Q: What does ωB97M-V/SMD//B3LYP-D4 with 12 explicit outer waters give for the reaction of [Cu(H2O)6]²⁺ with C7H6N2 in water to give [Cu(C7H6N2)(H2O)5]²⁺ and H2O (ligand, in any protonation state: benzimidazole) (remark: this method missed its lab check; the method's mean absolute error on like measurements is 2.5 log units)?
A: The log10 of the stability constant at 25 °C is 6.0 and the standard Gibbs free energy of reaction at 25 °C is -34.1 kJ/mol.